We ran PBEsol on Ba2IrNiO6 (space group I4/mmm) (on the lattice of Sr2IrNiO6) and found that its mean distance to the nearest neighbour is 2.088 Å and its mean distance from the Ba site to its 12 nearest neighbours is 2.755 Å.
We ran r2SCAN on Mo2CSi (space group P63/mmc) (on the lattice of Ti2CSi) and found that its mean distance to the nearest neighbour is 2.261 Å and its mean distance from the Mo site to its 3 nearest neighbours is 2.126 Å.
We ran r2SCAN on NiCuAl (space group Imma) (on the lattice of TiCuAl) and found that its mean distance to the nearest neighbour is 2.517 Å and its mean distance from the Ni site to its 16 nearest neighbours is 2.967 Å.
We ran r2SCAN on Ta2Ti2W3 (space group R-3m) (on the lattice of Ta2W3Mo2) and found that its mean distance to the nearest neighbour is 2.749 Å and its mean distance from the Ti site to its 8 nearest neighbours is 2.772 Å.
We ran r2SCAN on BeTe (space group P4_2/mnm) (+2% uniaxial strain along [110], other dimensions held) and found that its mean distance to the nearest neighbour is 2.441 Å, its shortest distance from Be to its first shell of neighbours is 2.437 Å and its longest distance from Be to its first shell of neighbours is 2.498 Å.
When ScVN2 (space group R-3m) (on the lattice of ScTiN2) is calculated with r2SCAN, the mean distance to the nearest neighbour is 2.152 Å and the mean distance from the V site to its 6 nearest neighbours is 2.126 Å.
When Pd2PtSn (space group P4/mmm) (-4.5% biaxial strain in the (001) plane, other dimensions held) is calculated with r2SCAN, the mean distance to the nearest neighbour is 2.695 Å, the shortest distance from Pd to its first shell of neighbours is 2.695 Å and the longest distance from Pd to its first shell of neighbours is 2.778 Å.
We ran r2SCAN on MoTa10W (space group C2/m) (+1.5% biaxial strain in the (001) plane, other dimensions held) and found that its mean distance to the nearest neighbour is 2.813 Å, its shortest distance from Mo to its first shell of neighbours is 2.793 Å and its longest distance from Mo to its first shell of neighbours is 2.898 Å.
We ran r2SCAN on LaNaOSe (space group P4/nmm) (on the lattice of LaAgOSe) and found that its mean distance to the nearest neighbour is 2.575 Å and its mean distance from the Na site to its 8 nearest neighbours is 2.848 Å.
We ran r2SCAN on SeSn2Te (space group Pmmn) (on the lattice of Pb2SeTe) and found that its mean distance to the nearest neighbour is 2.935 Å and its mean distance from the Sn site to its 6 nearest neighbours is 3.200 Å.
When Ti3In2Al (space group P4/mmm) (on the lattice of Sc3In2Al) is calculated with r2SCAN, the mean distance to the nearest neighbour is 3.031 Å and the mean distance from the Ti site to its 12 nearest neighbours is 3.115 Å.
When LaPtSbO6 (space group P312) (+1.6% biaxial strain in the (0001) plane, other dimensions held) is calculated with r2SCAN, the mean distance to the nearest neighbour is 2.068 Å, the shortest distance from O to its first shell of neighbours is 2.014 Å and the longest distance from O to its first shell of neighbours is 2.032 Å.